amorphous InGaZnO<sub>4</sub> quenched at 3 K/ps, Ga atom (bonded to 4 O; 2.83 Å from the defect) at interstitial H (charge -1; as H on metal; nearest metals In at 1.8 Å, Ga at 1.9 Å, Ga at 2.5 Å, Ga at 2.8 Å and In at 3.8 Å) by DFT (r2SCAN) (remark: such values missed their lab check; a learned potential made the glass; usually not the lowest form at this charge; includes a lasting rearrangement of the glass) → quadrupole coupling C_Q of ⁷¹Ga 15.7 MHz, field-gradient asymmetry η 0.69
a-SiO<sub>2</sub> with a surface OH coverage of 4.1 per nm², inhibitor layer of (tert-butyl)(dimethylamino)dimethylsilane (bound by SiMe2(tBu)(NMe2) + H* → SiC6H15* + C2H7N), 1.45 nm² supercell by rev-vdW-DF2//r²SCAN+rVV10 (remark: r2SCAN+rVV10 missed its lab check on layers' densities and losses; one patch of a glass that a learned potential made; the slab has a lower form) → reaction energy per added molecule (from 0 to 0.7 per nm²) -1.12 eV, reaction energy per added molecule (from 0.7 to 1.4 per nm²) -0.93 eV, reaction energy per added molecule (from 1.4 to 2.1 per nm²) -0.61 eV, reaction energy per added molecule (from 2.1 to 2.8 per nm²) 0.12 eV